Simulation summary

| compound | symmetry | functional | computed energy band gap [eV] |
|---|---|---|---|
| Ni2CuAl3 | P4/mmm | HSE06 | 0.00 |